HSE06@PBE gives a sheet of Bi3SbSe6 an ionization potential of 6.10 eV.